Relaxed structures from a DFT study of the aqueous cleavage of the Si-O bond of Si(OH)2F-OSiH3 (a cluster model of SiO2) by H3PO4; 1 further explicit water

They can include metastable forms and fragments. Learned potentials proposed many of the starting structures.

The reactants' complex (1 F, 10 H, 8 O, 1 P and 2 Si atoms, singlet), relaxed in B3LYP-D4 in a continuum of water:
22
pbc="F F F"
O 0.482 -1.036 2.377
Si -0.2 0.404 2.095
O 0.707 1.289 1.065
F -0.213 1.148 3.514
O -1.72 0.329 1.575
Si -2.899 -0.393 0.668
O 0.822 -1.961 -0.125
P 1.65 -1.154 -1.053
O 0.844 -0.407 -2.173
O 2.654 -2.082 -1.831
O 2.559 -0.09 -0.323
O -0.298 1.842 -1.37
H 0.676 -1.545 1.548
H 0.275 1.643 0.243
H -2.692 -1.86 0.663
H -2.826 0.135 -0.714
H -4.205 -0.058 1.275
H 2.034 0.51 0.276
H 0.377 0.443 -1.9
H 3.206 -1.653 -2.509
H 0.032 2.633 -1.828
H -1.265 1.865 -1.473

The products' complex (1 F, 10 H, 8 O, 1 P and 2 Si atoms, singlet), relaxed in B3LYP-D4 in a continuum of water:
22
pbc="F F F"
O -0.003 -1.523 -1.374
Si 1.043 -2.143 -0.321
O 1.969 -3.29 -0.974
F 0.283 -2.89 0.873
O -1.041 0.914 -0.692
Si -2.129 1.802 -1.605
O 1.54 1.444 -0.186
P 2.13 0.498 0.923
O 1.235 0.599 2.206
O 1.947 -0.978 0.386
O 3.539 0.808 1.207
O -1.34 0.134 1.842
H -0.425 -0.644 -1.202
H 2.505 -3.11 -1.762
H -1.49 1.971 -2.927
H -3.405 1.059 -1.727
H -2.373 3.117 -0.966
H 0.573 1.332 -0.414
H 0.251 0.412 2.101
H -1.287 0.664 0.243
H -1.934 0.624 2.434
H -1.587 -0.802 1.936

An intermediate (1 F, 10 H, 8 O, 1 P and 2 Si atoms, singlet), relaxed in B3LYP-D4 in a continuum of water:
22
pbc="F F F"
O -0.732 -0.169 2.12
Si -0.626 0.963 0.885
O 0.826 1.776 0.585
F -1.143 2.213 1.908
O -1.895 1.184 -0.146
Si -2.401 0.46 -1.54
O 0.505 -2.302 1.319
P 0.78 -1.685 -0.106
O 2.24 -1.553 -0.412
O 0.185 -2.702 -1.162
O 0.001 -0.37 -0.191
O 2.955 0.849 -0.408
H -1.008 0.167 2.986
H 0.915 2.628 1.039
H -3.666 1.13 -1.924
H -1.414 0.636 -2.632
H -2.665 -0.985 -1.338
H 0.001 -1.633 1.875
H 2.734 -0.178 -0.453
H -0.765 -2.896 -1.058
H 2.093 1.294 -0.026
H 3.082 1.174 -1.318

An intermediate (1 F, 10 H, 8 O, 1 P and 2 Si atoms, singlet), relaxed in B3LYP-D4 in a continuum of water:
22
pbc="F F F"
O -0.512 0.157 2.024
Si -0.594 1.161 0.681
O 0.776 1.933 0.112
F -1.062 2.49 1.613
O -1.971 1.189 -0.22
Si -2.645 0.268 -1.411
O 0.5 -2.102 1.358
P 0.687 -1.644 -0.125
O 2.168 -1.593 -0.522
O 0.119 -2.775 -1.05
O -0.022 -0.322 -0.326
O 3.09 0.707 -0.527
H -0.709 0.572 2.878
H 0.875 2.843 0.433
H -3.978 0.854 -1.69
H -1.832 0.307 -2.65
H -2.816 -1.138 -0.973
H 0.097 -1.336 1.883
H 2.618 -0.618 -0.512
H -0.801 -3.046 -0.878
H 2.285 1.24 -0.283
H 3.731 0.85 0.188

An intermediate (1 F, 10 H, 8 O, 1 P and 2 Si atoms, singlet), relaxed in B3LYP-D4 in a continuum of water:
22
pbc="F F F"
O -1.86 0.215 -0.276
Si -0.436 0.208 -1.12
O 0.046 1.391 -2.155
F -1.013 -0.824 -2.282
O 0.285 1.471 0.241
Si 0.726 3.096 0.033
O 0.69 -0.906 -0.553
P 1.201 -1.417 0.838
O 2.657 -1.966 0.619
O 0.345 -2.658 1.219
O 1.224 -0.308 1.833
O -2.181 -2.284 1.011
H -1.918 0.836 0.466
H -0.167 1.251 -3.09
H -0.433 3.807 -0.534
H 1.92 3.209 -0.826
H 1.031 3.581 1.397
H 0.668 0.958 1.028
H 2.742 -2.747 0.041
H -0.68 -2.548 1.149
H -2.605 -2.935 0.429
H -2.243 -1.427 0.533
